{"formula": "hexagonal HfB2 (hafnium diboride)", "sg": "P6/mmm", "case": "V_Hf–H complex", "xc": "PBEsol on rescaled r2SCAN geometries", "remark": "not checked against measurements", "log10 of the vacancy concentration per host atom required to trap 50% of the H at 100 °C": -18.7, "log10 of the vacancy concentration per host atom required to trap 50% of the H at 400 °C": -10.8, "log10 of the vacancy concentration per host atom required to trap 50% of the H at 800 °C": -7.2}